DFT results

NaN3 in R-3m, at 6 GPa by r²SCAN -> calculated bandgap energy 4.09 eV